{"compound": "a single Ga adatom on Ni(100)", "method": "RPBE", "nearest-neighbor Ni distance at the lowest-energy site [angstrom]": 2.44, "elevation above the unadsorbed surface's outermost atom at the energetically lowest site [angstrom]": 1.66, "Bader charge at the most stable site [e]": 0.26, "absolute Hirshfeld spin moment of the adatom at its most stable site [Bohr magnetons]": 0.06}
{"compound": "hexafluoroacetylacetone (enol) adsorbed on fluorinated monoclinic ZrO2(-111), with 18.0 F per nm²", "system": "molecular adsorption, coverage 0.75 nm⁻²", "method": "rev-vdW-DF2//r2SCAN+rVV10", "remark": "not checked against measurements; the surface is metastable, as it has a lower form; a bond of the surface opens", "adsorption energy, defined as E(adsorbate/surface) − E(surface) − E(free adsorbate) [eV]": -1.11}